According to r²SCAN, the Mn-C pair (Mn on Cu's site and interstitial C) in Cu (Fm-3m) (108-site supercell, 3.08 Å apart, sharing 3 host neighbours, C beside 6 Cu) (remark: not checked against measurements) has an Eb (positive if bound) of 0.039 eV.
According to HSE06+rVV10 on r2SCAN+rVV10 geometries, In on free-standing graphene with an N_4 divacancy (N substituting rim carbons) (remark: the same calculation in r2SCAN+rVV10 missed its lab check) has an E_ads at the most favorable site, referenced to the isolated atom, positive for binding of 3.90 eV, an energy at the penetration transition state, referenced to the free atom of -2.89 eV, an energy of the lowest-energy site referenced to the adatom on the pristine sheet of -2.96 eV and an energy difference between the penetration transition state and an adatom on the pristine sheet, positive if the transition state is higher of -1.95 eV.
At the RPBE on r2SCAN+rVV10 geometries level, one Sn atom on substrate-free graphene with a complex of one C vacancy and 3 N substitutionals on its rim sites (remark: the same calculation in r2SCAN+rVV10 missed its lab check) shows an E_ads at the most favorable site, referenced to the isolated atom, positive for binding of 3.59 eV, an energy at the penetration transition state, referenced to the free atom of 1.78 eV, an energy of the lowest-energy site referenced to the adatom on the pristine sheet of -3.62 eV and an energy difference between the penetration transition state and an adatom on the pristine sheet, positive if the transition state is higher of 1.75 eV.
At the r2SCAN+rVV10 level, lone iridium atom on a free-standing one-layer 1H-MoS₂ membrane with one missing S atom in the top face (remark: this method missed its lab check) shows an E_ads at the most favorable site, referenced to the isolated atom, positive for binding of 5.43 eV, an energy at the penetration transition state, referenced to the free atom of -1.16 eV, an energy change on moving one Ir atom from the bulk to its most stable site of 2.15 eV, an energy of the penetration transition state referenced to bulk Ir of 6.43 eV, an energy of the lowest-energy site referenced to the adatom on the pristine sheet of -2.23 eV and an energy difference between the penetration transition state and an adatom on the pristine sheet, positive if the transition state is higher of 2.04 eV.
According to rev-vdW-DF2 on r2SCAN+rVV10 geometries, Rh single atom + V_Se(top) in free-standing InSe monolayer (remark: the same calculation in r2SCAN+rVV10 missed its lab check) has an E_ads at the most favorable site, referenced to the isolated atom, positive for binding of 6.26 eV, an energy at the penetration transition state, referenced to the free atom of -3.29 eV, an energy of the lowest-energy site referenced to the adatom on the pristine sheet of -2.43 eV and an energy difference between the penetration transition state and an adatom on the pristine sheet, positive if the transition state is higher of 0.54 eV.
At the r2SCAN+rVV10 level, Cr adatom on a free-standing 1H-MoSe₂ monolayer with a V_Se2 column vacancy (top and bottom Se of the same column missing) (remark: this method missed its lab check) shows an E_ads at the most favorable site, referenced to the isolated atom, positive for binding of 2.54 eV, an energy at the penetration transition state, referenced to the free atom of -0.16 eV, an energy change on moving one Cr atom from the bulk to its most stable site of 1.20 eV, an energy of the penetration transition state referenced to bulk Cr of 3.59 eV, an energy of the lowest-energy site referenced to the adatom on the pristine sheet of -1.39 eV and an energy difference between the penetration transition state and an adatom on the pristine sheet, positive if the transition state is higher of 1.00 eV.
According to RPBE on r2SCAN+rVV10 geometries, one Al atom on free-standing pristine monolayer 1H-MoSe2 (remark: the same calculation in r2SCAN+rVV10 missed its lab check) has an E_ads at the most favorable site, referenced to the isolated atom, positive for binding of 0.78 eV and an energy at the penetration transition state, referenced to the free atom of 1.41 eV.
According to RPBE on rev-vdW-DF2 geometries, Fe adatom on a free-standing 1H-NbS₂ monolayer with a V_S2 column vacancy (top and bottom S of the same column missing) (remark: the same calculation in r2SCAN+rVV10 missed its lab check) has an E_ads at the most favorable site, referenced to the isolated atom, positive for binding of 3.68 eV, an energy at the penetration transition state, referenced to the free atom of -1.95 eV, an energy of the lowest-energy site referenced to the adatom on the pristine sheet of 0.24 eV and an energy difference between the penetration transition state and an adatom on the pristine sheet, positive if the transition state is higher of 1.98 eV.